{"formula": "Bi3SbS2Te4", "sg": "Pm", "case": "two-dimensional crystal, 2 layers thick", "xc": "LDA", "remark": "doubtful", "EA [eV]": 4.81}
{"formula": "Al2BP3(100) surface", "sg": "Imm2", "case": "slab thickness = 5.4 Å", "xc": "LDA", "EA [eV]": 5.37}
{"formula": "CsYbI3(001) surface", "sg": "Pnma", "case": "slab thickness = 4.2 Å", "xc": "HSEsol", "remark": "4f levels left out", "EA [eV]": 2.33}
{"formula": "In2Te3", "sg": "C2/m", "case": "sheet, 2 layers", "xc": "HSE06+D3", "EA [eV]": 3.90}
{"formula": "LuOBr (lutetium oxide bromide)", "sg": "R-3m", "case": "two-dimensional crystal, thickness 1 layer", "xc": "r2SCAN+D3(BJ)", "EA [eV]": 3.19}
{"formula": "RbICl(100) surface", "sg": "P-1", "case": "slab thickness = 4.6 Å", "xc": "HSE06", "EA [eV]": 3.12}
{"formula": "Ba2SiO2S2(010) surface", "sg": "P2_1/m", "case": "slab thickness = 12.1 Å", "xc": "PBEsol", "EA [eV]": 2.26}
{"formula": "NpSe3", "sg": "P2_1/m", "case": "two-dimensional crystal, thickness 1 layer", "xc": "HSE06+D3(BJ)", "remark": "doubtful", "EA [eV]": 4.94}
{"formula": "CoAs2O6", "sg": "P-31m", "case": "(10-11) surface, 12.1 Å film", "xc": "HISS", "remark": "not the ground state", "EA [eV]": 4.31}
{"formula": "RaCa2Sb2(10-11) surface", "sg": "P-3m1", "case": "slab thickness = 11.9 Å", "xc": "HISS+SOC", "EA [eV]": 1.81}
{"formula": "InAlS3", "case": "two-dimensional crystal", "xc": "r2SCAN", "EA [eV]": 4.47}
{"formula": "BaAg2Te2(010) surface", "sg": "Pnma", "case": "slab thickness = 4.6 Å", "xc": "HISS", "EA [eV]": 2.74}